{"compound": "orthorhombic Au₃NbS₂Te₂", "space_group": "Cmm2, orthorhombic", "method": "DFT-PBEsol", "D(E) averaged from about 0.2 eV below to about 0.2 eV above EF [states/eV per atom]": 0.277}